BaBr<sub>8</sub>Na<sub>2</sub>Np [P2/m, monoclinic]
functional: r²SCAN+rVV10
hull distance: 70 meV atom⁻¹
cohesive energy of the solid: 3.62 eV/atom
mass per unit volume: 4.20 g/cm^3
formation energy with SOC: -1.844 eV/atom